Within GGA-PBEsol, Mg3Zn2O5 in R-3m (+0.8% biaxial strain in the (0001) plane) is found to have a calculated minimum vertical band gap of 2.757 eV. Rb3SeO4H in P-43m was studied in HSE, where its calculated minimum vertical band gap equals 4.628 eV.